DFT results

formula & space group & system & method & remark & result \\
\hline
Ti$_4$Ir$_2$Co$_4$NiPtAl$_4$ & #121 & - & PBEsol & doubtful: the average over energy may be far from the value at the Fermi level itself, and can even change the other way & electronic density of states near the Fermi level (within about 0.4 eV) 0.649 states/eV per atom \\
Ti5Si3 & P63/mcm & Cu substituting for Ti (15-fold site), 1 in 20 & r2SCAN & - & electronic density of states near the Fermi level (within about 0.4 eV) 0.639 states/eV per atom \\
Ti$_5$P$_3$ & #193 & neutral V$_{Ti}$ (5-fold site), 32-atom cell & TM & - & electronic density of states near the Fermi level (within about 0.4 eV) 0.738 states/eV per atom \\
Ta$_8$Nb$_2$C$_7$S & #8 & close pair & PBEsol & - & electronic density of states near the Fermi level (within about 0.4 eV) 0.353 states/eV per atom; pair association energy (negative favors association) -0.550 eV \\
BaMgPt$_2$In & #119 & Cd$_{In}$, 1 in 5 & r²SCAN+SOC & - & electronic density of states near the Fermi level (within about 0.4 eV) 0.445 states/eV per atom \\
YNi$_3$Ga$_2$ & #191 & Sc$_{Y}$ (6-fold site), 1 in 6 & r²SCAN+rVV10 & - & electronic density of states near the Fermi level (within about 0.4 eV) 0.516 states/eV per atom \\
La$_6$In$_2$CN & #225 & - & LDA & - & electronic density of states near the Fermi level (within about 0.4 eV) 0.648 states/eV per atom \\
Zr$_4$CN & #109 & - & optB88-vdW & - & electronic density of states near the Fermi level (within about 0.4 eV) 0.626 states/eV per atom \\
Mg$_2$NbRh$_4$In & #123 & Ni$_{Rh}$, 1 in 16 & HSE06 & - & electronic density of states near the Fermi level (within about 0.4 eV) 0.269 states/eV per atom \\
PdNiGe & #129 & - & LAK & - & electronic density of states near the Fermi level (within about 0.4 eV) 0.207 states/eV per atom \\
TiNbWAl & #216 & - & HISS & - & electronic density of states near the Fermi level (within about 0.4 eV) 0.317 states/eV per atom \\
La$_2$Ir$_3$CuP$_4$ & #21 & Mn$_{Ir}$ (4-fold site), 1 in 9 & PBEsol & doubtful: it relaxed to a cell whose proportions differ from the given one's by over 8% & electronic density of states near the Fermi level (within about 0.4 eV) 0.407 states/eV per atom; spin polarization near the Fermi level -8.30 %; net spin magnetic moment per cell 3.339 μ_B; maximum local spin moment 2.999 μ_B \\
Y4BiAs2Se & P2/m & - & r²SCAN+SOC & - & electronic density of states near the Fermi level (within about 0.4 eV) 0.271 states/eV per atom \\
Y$_4$PdGa$_{12}$ & #229 & neutral V$_{Y}$, 34-atom cell & r2SCAN & - & electronic density of states near the Fermi level (within about 0.4 eV) 0.315 states/eV per atom \\
Fe5Al3 & Im-3m & neutral Fe-on-Al antisite, 32-atom cell & BEEF-vdW & - & electronic density of states near the Fermi level (within about 0.4 eV) 1.137 states/eV per atom; spin polarization near the Fermi level -45.99 %; net spin magnetic moment per cell 39.98 μ_B; maximum local spin moment 2.564 μ_B \\
WPdNi2Ge2 & P4mm & neutral B interstitial, 24-atom cell & OFR2 & - & electronic density of states near the Fermi level (within about 0.4 eV) 0.642 states/eV per atom \\
Sc$_4$RuIr$_3$ & #139 & - & N12 & - & electronic density of states near the Fermi level (within about 0.4 eV) 0.320 states/eV per atom \\
rutile ruthenia & - & Ca$_{Ru}$, 1 in 8 & HSE06 & doubtful: the result may owe much to the strain of another method's geometry & electronic density of states near the Fermi level (within about 0.4 eV) 0.317 states/eV per atom \\
TaNiRh & #5 & - & PBEsol & - & electronic density of states near the Fermi level (within about 0.4 eV) 0.649 states/eV per atom \\
Ta2TiSi3C6 & P3m1 & - & BEEF-vdW & - & electronic density of states near the Fermi level (within about 0.4 eV) 0.306 states/eV per atom \\
Mg$_4$Pt$_3$ & #166 & Au$_{Pt}$ (14-fold site), 1 in 12 & r2SCAN & - & electronic density of states near the Fermi level (within about 0.4 eV) 0.306 states/eV per atom \\
Ta$_2$WN$_3$ & #157 & - & rev-vdW-DF2 & doubtful: the cell's symmetry or starting geometry may have kept it from a lower structure & electronic density of states near the Fermi level (within about 0.4 eV) 0.522 states/eV per atom \\
ordered TiW$_{0.5}$Mo$_{0.5}$S$_4$ & #25 & neutral V$_{S}$ (next to 2 Mo and 1 Ti), 24-atom cell & r²SCAN-L & - & electronic density of states near the Fermi level (within about 0.4 eV) 0.456 states/eV per atom \\
MgCo6P4 & P-6m2 & - & PBEsol & - & electronic density of states near the Fermi level (within about 0.4 eV) 0.566 states/eV per atom \\